Calculated properties

GGA-PBEsol gives PtAgCu$_4$ (#6) a mean distance from the Pt site to its 12 nearest neighbours of 2.651 Å. GGA-PBEsol gives Pt$_3$Ag$_5$ (#6) a mean distance from the Pt site to its 12 nearest neighbours of 2.813 Å.